When the aqueous scission of the silicon–oxygen bond in SiF3-OSiH3 (a molecular model for SiO2) by HF in the presence of H3O⁺ (1 M pre-complexed etchant, +3 explicit H2O, associative route) is calculated with PBE0-D3(BJ)/SMD//B3LYP-D4 (remark: this method missed its lab check; the change with temperature is unreliable), the log10 of the Eyring rate per bond in s⁻¹ (80 °C, 1 mol/L of preassociated etchant) is 3.4.